Computed values

* PtPdSi4 (R-3m): DFT (PBEsol) electronic DOS in a window of about ±0.2 eV centered on the Fermi energy 0.460 states/eV per atom
* 6H-CSi (P63mc), input structure: variant 2 in space group P63mc: MACE-MPA-0 (machine-learned potential) energy per atom referenced to form 1 in space group P63mc -1.20 meV/atom